Computed values

- Pd4 Pt4 Zn1 (I4/mmm): DFT (r2SCAN) mean atomic volume 14.9 Å³ per atom
- O12 W4 Y1 (I4/mmm), neutral W self-interstitial (Wᵢ), vs. pure elements, 34 atoms/cell: DFT (r2SCAN) E_form 5.06 eV
- C4 Ta2 Ti1 W1 (Cmmm), neutral missing C atom (VC) (next to 2 Ta, 2 Ti and 2 W), cell size N_atoms = 32: DFT (r2SCAN) near-Fermi-level density of states (DOS, window half-width ≈ 0.4 eV) 0.315 states/eV per atom
- Sc1 Te1 Zr1(100) (P4/nmm), 12.2 Å thick: r2SCAN+SOC electron work function 3.42 eV